Computed values

Ca2PtO4 (Pbam)
functional: PBEsol
G_VRH: 59.28 GPa
E_VRH: 154.1 GPa
Voigt-Reuss-Hill Poisson ratio ν_VRH: 0.300
longitudinal acoustic velocity (polycrystalline average): 5.645 km/s
polycrystalline transverse sound velocity: 3.019 km/s

Sc4AsTe3(100) surface (No. 139), 5.7 Å thick
functional: r2SCAN+SOC
D(E) averaged from about 0.2 eV below to about 0.2 eV above EF: 0.696 states/eV per atom